Calculated properties

## a-InGaZnO (In:Ga:Zn = 4:1:1) with one O atom replaced by F, on O site, pre-defect bond distances 1.96 Å to Zn and 2.09/2.14/2.20 Å to In
HSE06 (relaxed in HSE06) results
remark: a learned potential made the glass; not checked against measurements; one site in one model
energy change on filling the oxygen vacancy from ½F₂ (charge 0 before and +1 after, Fermi level at the conduction band edge, negative if favourable): -4.64 eV
energy change on filling the oxygen vacancy from ½F₂ (charge +2 before and +1 after, Fermi level at the conduction band edge, negative if favourable): -4.05 eV

## amorphous InGaZnO₄ (a-InGaZnO₄), O atom (neighbours Ga at 1.81 Å (which has 4 O), Zn at 1.93 Å (4 O), Zn at 2.00 Å (4 O)), non-defective cell, melt-quench realization 7, spectrum broadened by 1 eV, photon energies calibrated using the experimental ZnO peak
r²SCAN with half a core hole results
remark: not checked against measurements; a learned potential made the glass
O K-edge absorption cross section at the 1st of 2 peaks: 1.14 Mb
σ_abs at O K-edge peak 2 of 2: 0.48 Mb

## α-Al₂O₃(0001) (hydroxylated, bridging OH: 15.3 nm⁻²), band of the Mo-F stretch of F bonded to Mo (mixed with the bend of OH bonded to two Al; the lower in wavenumber of 2 such; one mode per cell) at the reacting site after the step O-H* + MoF6 → O-MoF5* + HF, lateral cell size 1.4 nm²
DFT-PBEsol results
remark: not checked against measurements; the product may have lower forms; less sure, as it couples to atoms that were held; rough, from few k-points
IR band intensity per simulation cell (sum over both field directions parallel to the surface): 70 km/mol

## CH₃N(C)CH₂CH₂NC adsorbed on the Al/Co-terminated CoAl(110) surface
rev-vdW-DF2 results
Bader net charge Q_ads: -0.87 e
adsorbate-induced work function change, one adsorbate per 0.91 nm²: -1.51 eV
harmonic ν_max of the adsorbate: 3034 cm⁻¹

## amorphous HfO₂ surface bearing 6.7 OH groups per nm², reaction O-H* + Hf(MeCp)2Me(OMe) → O-Hf(MeCp)2Me* + MeOH (Hf(MeCp)2Me(OMe) = methoxo(methyl)bis(methylcyclopentadienyl)hafnium) at a full inhibitor layer of bis(dimethylamino)dimethylsilane (bound by SiMe2(NMe2)2 + H* → SiC4H12N* + C2H7N; 1.7 per nm²), at a gas pressure of 10 Pa, in a 1.19 nm² simulation cell
transition-state theory on HSE06-D3(BJ)//r²SCAN+rVV10 results
remark: not checked against measurements; a product has no bond to the surface, and might desorb; a surface atom is drawn up, over an unknown barrier; from a constrained structure, not a true saddle; one patch of a glass that a learned potential made; with estimated vibrations
log10 of the rate constant of the reverse reaction in s⁻¹ at 250 °C: 5.4

## c-indium sesquioxide, vacancy-assisted diffusion of substitutional Si on In sites, path: the lowest for long-range travel, charge -2
DFT (r2SCAN) results
remark: a rival form or path lies close; not checked against measurements
migration barrier at a hydrostatic volumetric strain of -1.5%: 1.986 eV
migration barrier at a hydrostatic volumetric strain of +1.5%: 2.323 eV
lowest migration barrier over all orientations under -2% biaxial strain in the (001) plane: 1.813 eV
E_m under [110] uniaxial stress at -1% strain (most favourable orientation): 2.157 eV
E_m under [110] uniaxial stress at +1% strain (most favourable orientation): 2.272 eV

## Sn_Se in free-standing puckered monolayer SnSe
rev-vdW-DF2 results
remark: one charge is never the lowest in HSE06 (negative U); an unsure charge correction; such values missed their lab check
(2+/1+) double donor level above the valence band: 0.07 eV
(2+/1+) double donor level below the conduction band: 0.94 eV
absolute (+2/+1) transition level (vacuum level = 0): -4.46 eV

## transition state of hydrogen in-diffusion at the (111) surface of iridium, weakest-bound atom of a 10.3 atoms/nm² H adlayer (6 per supercell), between its preferred adsorption site and its preferred subsurface site in the top 2.15 Å, others still adsorbed
rev-vdW-DF2 results
remark: the saddle leads to a state with another adatom moved
maximum displacement d_max of any host atom in response to all H in the supercell: 0.44 Å
energy needed to deform the host lattice to accommodate all H atoms in the cell: 0.89 eV

## pristine Cu(111), O atom (in O3Ru; bonded to Ru) of the adsorbed product of the step RuO4 → RuO3* + O*, 1.14 nm⁻² coverage
PBEsol ΔSCF on r²SCAN+rVV10 geometries results
remark: its lab check passed, but had no case like this; the product may have lower forms
oxygen 1s electron binding energy below the Fermi level after calibration against a single experimental peak: 529.71 eV

## the reaction Ti(C6H6)* → Ti(cyclo[CCHCHCHCHCH])* + H* on Al-terminated Al3Ti(110)
RPBE//rev-vdW-DF2 results
activation energy from the adsorbed reactant: 1.91 eV

## the aqueous cleavage of the Si-O bond of Si(OSiH3)(OH)2-OSiH3 (a cluster model of SiO2) by water (helped by H2PO4⁻), 3 further explicit waters, etchant at 1 mol/L, associative path
ωB97M-V/C-PCM//B3LYP-D4 results
remark: this method missed its lab check; in ωB97M-V/SMD it lies below a neighboring minimum, so is no barrier from that side
G(TS2) − G(separated reactants) for H transfer at 25 °C: 47.7 kJ mol⁻¹

## thermal ALD of NbSi2 on Si-terminated NbSi2(10-12) from NbH3Cp2, then SiH2I2, doses: 10 Pa for 2 s then 100 Pa for 10 s, with 5 s purges
a mean-field microkinetic model on r²SCAN+rVV10//rev-vdW-DF2 (worse than guessing on published processes) results
remark: this model missed its lab check; the model has no sink for the precursor's carbon, so any that stays limits growth; saturation is unsure, as dense layers rebuild the surface; no growth of NbSi2; that may be false, as this functional puts deposition too far uphill
net number of Nb atoms deposited per unit area per cycle at 100 °C: 0.00 atoms/nm²
net number of Si atoms deposited per unit area per cycle at 100 °C: 0.00 atoms/nm²

## OH-terminated β-Ga₂O₃(010) with 5.8 terminal OH/nm² plus 5.8 bridging OH/nm², reaction O-H* + GaMe3 → O-GaMe2* + CH4 (first ligand exchange), 1.37 nm² slab cell
HSE06-D3(BJ)//r²SCAN+rVV10 results
remark: not checked against measurements
E_ads of the unreacted molecule (negative = bound): -1.08 eV
E(separated products) − E(separated reactants): -1.98 eV
reaction energy ΔE, separated reactants → adsorbed products (before desorption): -2.19 eV
ΔE_des of the gaseous product: 0.21 eV

## interfacial Mg in the Cu(111)/Si₃N₄(0001) coincidence interface (beta polymorph of Si₃N₄), one solute per 0.50 nm² of interface, lattice-matched at 9:1 surface cells with a 0° twist, mismatch strain of -0.3% and -0.3% taken up by Si₃N₄
RPBE results
remark: the same calculation in r2SCAN missed its lab check; an idealized interface, with no sites tried inside the Si3N4; the conductor would break within itself first; the fracture surfaces are metastable
solute-induced change in the work of separation per solute atom in the Rice-Wang model, solute on the Cu side after fracture (negative = embrittling): 0.28 eV

## ethylcyclopentadienyl on the Ru(101̄1) surface, simulation cell of 0.93 nm² in the surface plane
r²SCAN+rVV10//rev-vdW-DF2 results
remark: not checked against measurements
mean energy of formation per adsorbate from CH₄(g) and H₂(g) at 1.1 per nm²: 4.73 eV
mean energy of formation per adsorbate from CH₄(g) and H₂(g) at 2.2 per nm²: 5.14 eV
mean energy of formation per adsorbate from CH₄(g) and H₂(g) at 3.2 per nm²: 5.58 eV

## free pair of neutral gallium and strontium atoms, lowest electronic state found, relative to the separated-atom limit
scalar-relativistic CCSD(T) results
remark: not checked against measurements
E_int at R = 2.6 Å: 0.382 eV

## the reaction SiH4* → SiH3* + H* on Si-terminated CoSi2(111) precovered with 3.6 CO per nm², 1.12 nm² cell
rev-vdW-DF2 results
remark: this method missed its lab check on clean surfaces' barriers
activation energy from the adsorbed reactant: 0.68 eV
reverse barrier height, E_b,rev, from products at infinite separation on the surface: 1.15 eV
E_TS − E(gas-phase reactant): 0.40 eV

## amorphous In-Ga-Zn oxide (In:Ga:Zn = 1:3:2), Zn atom (neighbours O at 1.93, 2.03, 2.03 and 2.05 Å; nearest metal Ga at 2.73 Å; 4.69 Å from the defect) at an O vacancy (charge +1; the missing O was bonded to 1 In, 1 Ga and 2 Zn; nearest metals Ga at 1.6 Å, Zn at 1.8 Å, In at 2.6 Å, Zn at 2.8 Å and Ga at 3.4 Å)
HSE06 on r²SCAN geometries results
remark: not checked against measurements; a learned potential made the glass; the isotropic part lacks core polarization; this form is never the stable one in HSE06
A_iso(⁶⁷Zn): 10.7 MHz
⁶⁷Zn hyperfine tensor eigenvalue closest to zero: 9.8 MHz
zinc-67 principal hyperfine parameter A of intermediate magnitude: 10.1 MHz
⁶⁷Zn hyperfine coupling A_zz (largest-magnitude principal value): 12.2 MHz

## monoclinic ordered Hf₀.₅Zr₀.₅O₂ [Pc], V_O–F_O center, polar orthorhombic phase, Hf and Zr in alternate (001) planes, charge 0, spin 1/2, on the O site with 2 Hf and 1 Zr at a mean 2.11 Å and the O site with 2 Hf and 2 Zr at a mean 2.19 Å, about C1 symmetry, nucleus: Hf with 6 O at 2.07 to 2.38 Å, 3.27 Å from the atom with the most spin
r²SCAN on HSE06 geometries results
∫(ρ↑ − ρ↓) dV over the atom's Voronoi cell: 0.140 electrons

## MoF₅ on Mo(110) with 23.2 preadsorbed B atoms per nm², simulation cell of 1.12 nm² in the surface plane
rev-vdW-DF2 results
remark: this method missed its lab check on clean surfaces; a ligand has nearly left the adsorbed molecule
surface binding energy of the adsorbate, E_b (negative if bound): -2.19 eV

## SiF₃* dissociation to SiF₂* + F* on Ni-terminated δ-Ni₂Si(100) (cell axes ordered b < a < c)
harmonic transition-state theory on optB88-vdW//rev-vdW-DF2 results
remark: the same calculation in rev-vdW-DF2 missed its lab check on barriers
lg(k_fwd/s⁻¹) at 200 °C: 3.0
lg(k_fwd/s⁻¹) at 300 °C: 4.7
lg(k_fwd/s⁻¹) at 400 °C: 5.9
300 °C reverse rate constant per site at unit coverages, log10(k/s⁻¹): 9.7

## amorphous SiO₂ surface bearing 4.1 OH groups per nm², dicarbonyl(cyclopentadienyl)(ethyl)ruthenium adsorbed on a full inhibitor layer of (dimethylamino)trimethylsilane (bound by SiMe3(NMe2) + H* → SiC3H9* + C2H7N; 2.8 per nm²), less one molecule per cell,, at a gas pressure of 10 Pa, in a 1.45 nm² simulation cell
transition-state theory on r²SCAN+rVV10 results
remark: not checked against measurements; one patch of a glass that a learned potential made; the slab has a lower form; with estimated vibrations
log10 θ_mol,eq (fractional, non-reactive) at 250 °C: -8.1

## single O atom inserted into amorphous Ti₃₅Al₁₅N₅₀, in one cell, at the highest saddle of the easiest endless path, with nearby atoms Ti 1.80, Ti 1.94, N 2.41 Å away, without zero-point energy
DFT (r2SCAN) results
remark: not checked against measurements; for H in metallic glasses such barriers are mostly above the measured ones; a learned potential made the glass
activation energy of permeability (per atom, from triplet-state O₂ gas): -1.64 eV

## orthorhombic V₂B₃ [Cmcm]
optB88-vdW//rev-vdW-DF2 results
remark: not checked against measurements
Gibbs energy of formation, harmonic approximation, 200 °C: -0.745 eV atom⁻¹
Gibbs energy of formation, harmonic approximation, 300 °C: -0.740 eV atom⁻¹
Gibbs energy of formation, harmonic approximation, 400 °C: -0.735 eV atom⁻¹

## reaction of the F⁻ anion with GeH₂(SiH₃)–OH (model compound for SiGe) that cleaves the Ge–O linkage in water, 3 additional explicit water molecules, 1 M etchant, associative mechanism
ωB97M-V/C-PCM//B3LYP-D4 results
remark: this method missed its lab check; rough, as its top isn't a saddle
free energy of activation ΔG_act (25 °C, max. rise from reactants or any prior minimum): 86.3 kJ mol⁻¹
per-bond log10 TST rate (rate in s⁻¹) for 1 M etchant at T = 25 °C: -2.3

## TiSi2 [Fddd], free-standing 1.24 nm thick (111) film, with a the shortest axis and c the longest, 20 atomic layers, both faces Si-terminated and cut 0.28 Å above the next Si layer
PBEsol on rescaled r²SCAN geometries results
remark: not checked against measurements; partly reconstructed from the ideal cut
excess energy with respect to bulk at 0 K with diamond-cubic silicon as the reference for surplus atoms: 0.284 eV atom⁻¹
surface energy per nominal area at 0 K (excess atoms referenced to diamond-cubic Si): 2.03 J m⁻²

## homogeneous gas-phase silylation step SiHCl₃ + SiH₄ → SiH₃SiCl₃ + H₂
PW6B95-D3(BJ)//ωB97X-D3(BJ) results
remark: not checked against measurements
Δ‡H at 298 K (singlet PES, referenced to separated reactants): 276.8 kJ mol⁻¹

## the gas-phase reaction [ZnH(OtBu)]2 → 2 ZnH(OtBu)
r²SCAN-D4//PBE0-D3(BJ) results
remark: not checked against measurements
dissociation enthalpy at 298 K: 168.1 kJ mol⁻¹

## trigonal MgAl₂Si₂ [P3̄m1], geometry optimized at the r²SCAN level
LAK results
average Fermi velocity: 4.23 ×10⁵ m/s

## clean RuAl(110) surface, C atom (bonded to H and 2 C, and to 2 Ru of the surface; one of 2 alike) of intact adsorbed MgCp2, 1.00 nm⁻² coverage
RPBE ΔSCF on r²SCAN+rVV10 geometries results
remark: its lab check passed, but had no case like this; partly dissociated, with a bond stretched by over 18%; at best metastable, as a reacted form is lower
carbon 1s electron binding energy below the Fermi level after calibration against a single experimental peak: 284.65 eV

## SiH₃CH₃* dissociation to SiH₂CH₃* + H* on the NiSi(111) surface exposing both Ni and Si
RPBE//rev-vdW-DF2 results
remark: the reactant is unbound in this method, so this means little
activation energy from the adsorbed reactant: 0.33 eV

## calcium- and tantalum-codoped wurtzite AlN, with 33.3% and 16.7% of cation sites occupied, respectively, σ = 0, single SQS configuration, Al₂₄Ca₁₆Ta₈N₄₈
DFT-PBEsol results
remark: the same calculation in r2SCAN+rVV10 missed its lab check; functionals disagree widely
electromechanical coupling coefficient k_t²: 25.4 %